First-principles data

TASK predicts that an N dangling bond (backed by two Si) near the interface of SiO2 on Si3N4 (model 2) (0.9 Å deep in a-Si₃N₄, measured from interface 2) (remark: one site in one model; shallow levels aren't counted) has a stable charge with the Fermi level at the VBM of amorphous Si3N4 of 0.00 e and a stable charge with the Fermi level at the CBM of amorphous Si3N4 of -1 e.